Calculated properties

With HSE06, we obtain for a two-dimensional crystal of ordered SnSe0.5Te0.5 (+2% biaxial strain in its plane) an electron affinity of 3.32 eV.

Calculations on a two-dimensional crystal of ZrSnS2Se2 (-1% biaxial strain in its plane) with r2SCAN (remark: doubtful) yield an electron affinity of 6.22 eV.

With r2SCAN, we obtain for a two-dimensional crystal of ordered As2S1.5Te1.5 (remark: doubtful) an electron affinity of 5.04 eV.

Calculations on a two-dimensional crystal of GeSb2Te4 (+2% uniaxial strain along a shortest lattice vector, other dimensions held) with HSE06@PBE (remark: doubtful) yield an electron affinity of 4.67 eV.

With HSE06, we obtain for a two-dimensional crystal of CdBr2 an electron affinity of 3.71 eV.

With HSEsol, we obtain for a sheet of ScGeBiTe4 (+0.5% biaxial strain in its plane) (remark: doubtful) an electron affinity of 5.03 eV.

With r2SCAN+rVV10, we obtain for a two-dimensional crystal of ordered MoSSe0.5Te0.5 (remark: doubtful) an electron affinity of 4.47 eV.

Calculations on a two-dimensional crystal of GeBiSbSe4 with r2SCAN yield an electron affinity of 4.74 eV.